Computed values

Formula & Symmetry & Case & Functional & Remark & Result \\
\hline
Li2VBiO6 & R3 & +1% biaxial strain in the (0001) plane & PET-OMAD-S (machine-learned potential) & - & E$_{strain}$ 1.730 meV per atom; mean biaxial stress (tension positive) 2.525 GPa \\
tin tetrafluoride & I4/mmm, #139 & -1.6% biaxial strain in the (001) plane & r²SCAN+D3(BJ) & - & E$_{strain}$ 8.215 meV per atom; mean biaxial stress (tension positive) -5.745 GPa \\
Ga$_5$PAs$_4$ & R3m, #160 & +2% biaxial strain in the (0001) plane, other dimensions held & CHGNet 0.3.0 (machine-learned potential) & - & E$_{strain}$ 5.111 meV per atom; mean biaxial stress (tension positive) 1.593 GPa \\
rocksalt silicon carbide & - & +3% biaxial strain in the (001) plane & GFN1-xTB (tight binding) & - & E$_{strain}$ 22.77 meV per atom; mean biaxial stress (tension positive) 12.18 GPa \\
TiSiN$_2$O & Cc, #9 & +1% uniaxial strain along [001], other dimensions held & SevenNet-0 (machine-learned potential) & - & E$_{strain}$ 0.729 meV per atom; axial stress under uniaxial loading (tensile positive) 1.613 GPa \\
zirconium titanium vanadium nitride (ZrTi$_4$V$_2$N$_7$) & R3m, #160 & +1% biaxial strain in the (0001) plane & PBE & doubtful & E$_{strain}$ 3.187 meV per atom \\
SnGeO$_4$ & Cmmm, #65 & +1.5% uniaxial strain along [010] & PET-MAD-S 1.6 (machine-learned potential) & - & E$_{strain}$ 3.097 meV per atom; axial stress under uniaxial loading (tensile positive) 6.094 GPa \\
In2AlN3 & P3m1 & -1% biaxial strain in the (10-10) plane & SevenNet-0+D3(BJ) (machine-learned potential) & - & E$_{strain}$ 2.194 meV per atom; mean biaxial stress (tension positive) -2.556 GPa \\
Fe5Ni & Cmmm & +1.5% biaxial strain in the (001) plane, other dimensions held & EAM (force field) & - & E$_{strain}$ 7.399 meV per atom; mean biaxial stress (tension positive) 6.743 GPa \\
Pb$_2$SeTe & R$\bar{3}$m, #166 & +1% biaxial strain in the (0001) plane, other dimensions held & GFN1-xTB (tight binding) & - & E$_{strain}$ 3.642 meV per atom; mean biaxial stress (tension positive) 2.022 GPa \\
barium zirconium titanium oxide (Ba$_2$ZrTiO$_6$) & P4/mmm, #123 & -1.5% uniaxial strain along [110] & PBEsol & - & E$_{strain}$ 2.642 meV per atom; axial stress under uniaxial loading (tensile positive) -3.946 GPa \\
BiSb$_3$Te$_6$ & R3m, #160 & -4.5% biaxial strain in the (0001) plane, other dimensions held & PBE+D3(BJ) & - & E$_{strain}$ 46.25 meV per atom; mean biaxial stress (tension positive) -5.121 GPa \\
Ga3AlO6 & R3 & -1.2% uniaxial strain along [1-100] & PBEsol & - & E$_{strain}$ 1.402 meV per atom; axial stress under uniaxial loading (tensile positive) -3.769 GPa \\
cobalt nickel silicide (Co$_2$Ni$_3$Si$_{10}$) & Immm, #71 & -3% uniaxial strain along [100] & SevenNet-l3i5 (machine-learned potential) & - & E$_{strain}$ 3.220 meV per atom; axial stress under uniaxial loading (tensile positive) -2.480 GPa \\
strontium lanthanum gallate & I4mm, #107 & +2% uniaxial strain along [110], other dimensions held & PBEsol & - & E$_{strain}$ 3.487 meV per atom; axial stress under uniaxial loading (tensile positive) 4.477 GPa \\
zirconium titanate & I$\bar{4}$m2, #119 & +1% biaxial strain in the (001) plane & rigid-ion Morse (force field) & - & E$_{strain}$ 3.211 meV per atom; mean biaxial stress (tension positive) 3.943 GPa \\
Ga6N5P & Cm & +4.5% uniaxial strain along [010], other dimensions held & GFN1-xTB (tight binding) & - & E$_{strain}$ 13.35 meV per atom; axial stress under uniaxial loading (tensile positive) 6.276 GPa \\
Ni-Cu-Sn compound Ni$_3$Cu$_3$Sn$_2$ & Pmm2, #25 & +2.4% uniaxial strain along [001] & SevenNet-0 (machine-learned potential) & - & E$_{strain}$ 1.719 meV per atom; axial stress under uniaxial loading (tensile positive) 1.642 GPa \\
HfZrO4 & P21/m & +1% uniaxial strain along [100] & PET-OMat-S (machine-learned potential) & - & E$_{strain}$ 0.874 meV per atom; axial stress under uniaxial loading (tensile positive) 2.440 GPa \\
BaTeF6 & Fdd2 & -2% uniaxial strain along [010] & PBEsol & - & E$_{strain}$ 1.737 meV per atom; axial stress under uniaxial loading (tensile positive) -1.492 GPa \\
ZrTiS6 & - & sheet, +3% biaxial strain in its plane & PET-OMAD-S+D3(BJ) (machine-learned potential) & - & E$_{strain}$ 14.39 meV per atom; mean normal membrane stress (tension positive) 3.370 N/m \\
HfSeTe & P2/m & +2.4% uniaxial strain along [100] & PBE+D3(BJ) & - & E$_{strain}$ 1.830 meV per atom; axial stress under uniaxial loading (tensile positive) 0.908 GPa \\
scandium indium nitride (Sc$_2$InN$_3$) & I4/mmm, #139 & +1.5% uniaxial strain along [110], other dimensions held & PBEsol & - & E$_{strain}$ 2.520 meV per atom; axial stress under uniaxial loading (tensile positive) 5.058 GPa \\
barium manganese cadmium oxide (Ba$_2$MnCdO$_4$) & P4/mmm, #123 & -1.2% biaxial strain in the (001) plane & MACE-MPA-0 (machine-learned potential) & - & E$_{strain}$ 1.847 meV per atom; mean biaxial stress (tension positive) -1.360 GPa \\